| crystal | space group | system | method | remark | result |
|---|---|---|---|---|---|
| InSeI | C2/m, monoclinic | - | r2SCAN+D3(BJ) | - | max. Γ phonon freq. (computed cell) 223.6 cm-1 |
| Mg2SO | Cmmm | - | DFT (PBEsol) | - | max. Γ phonon freq. (computed cell) 534.5 cm-1; energy relative to the composition-weighted average of MgS and MgO in their P42/mnm forms 63.72 meV per atom |
| Na2Al2Po3Te | Fmm2, orthorhombic | - | DFT (r2SCAN) | - | max. Γ phonon freq. (computed cell) 318.2 cm-1; energy relative to the composition-weighted average of NaAlPo2 and NaAlTe2 in their I4/mcm forms 2.250 meV per atom |
| Cu3AuSn4Sb4 | P-43m, cubic | - | DFT (PBEsol) | doubtful | max. Γ phonon freq. (computed cell) 139.2 cm-1 |
| La2MnO4 | I4/mmm, tetragonal | at 16 GPa | DFT (r2SCAN) | - | max. Γ phonon freq. (computed cell) 707.1 cm-1; largest local magnetic moment (spin contribution) 2.559 Bohr magnetons |
| BaScSb | P4/nmm, tetragonal | - | PET-OMat-S (machine-learned potential) | - | max. Γ phonon freq. (computed cell) 203.9 cm-1 |
| BaEuRu2Ir2Ge4 | C222, orthorhombic | - | MACE-MPA-0 (machine-learned potential) | - | max. Γ phonon freq. (computed cell) 240.1 cm-1; energy relative to the composition-weighted average of BaRuIrGe2 and EuRuIrGe2 in their I-4m2 forms 23.29 meV per atom |
| BaSrO2 | Pmma, orthorhombic | - | DFT (PBEsol) | - | max. Γ phonon freq. (computed cell) 463.9 cm-1 |
| Co2Ni3Ag | P4/mmm, tetragonal | - | MACE-MPA-0 (machine-learned potential) | - | max. Γ phonon freq. (computed cell) 252.1 cm-1 |
| Ba6ZrSe5S3 | Fmm2 | - | DFT (r2SCAN) | - | max. Γ phonon freq. (computed cell) 256.7 cm-1; energy relative to the composition-weighted average of Ba6ZrS8 and Ba6ZrSe8 in their Fm-3m forms 9.166 meV per atom |
| Ti3SnO8 | C222, orthorhombic | - | PBE0 | - | max. Γ phonon freq. (computed cell) 835.8 cm-1; energy relative to the composition-weighted average of TiO2 and SnO2 in their I41/amd forms 21.98 meV per atom |
| La3HfSc2Ga6 | Cmmm, orthorhombic | - | PET-MAD-S 1.6 (machine-learned potential) | - | max. Γ phonon freq. (computed cell) 210.1 cm-1 |
| Mg2Zn3S3Se2 | Cm, monoclinic | - | hybrid DFT (HSE06) | - | max. Γ phonon freq. (computed cell) 359.7 cm-1; energy relative to the composition-weighted average of Zn5S3Se2 and Mg5S3Se2 in their Cm forms 22.01 meV per atom |
| HfZrCrN3 | C2, monoclinic | - | PET-OMat-S (machine-learned potential) | - | max. Γ phonon freq. (computed cell) 590.7 cm-1 |
| Ba2Ca3Bi2O2 | P-4m2 | - | MACE-MPA-0 (machine-learned potential) | - | max. Γ phonon freq. (computed cell) 398.2 cm-1 |
| CuAg3O2 | C2/m, monoclinic | - | DFT (PBEsol) | - | max. Γ phonon freq. (computed cell) 592.1 cm-1 |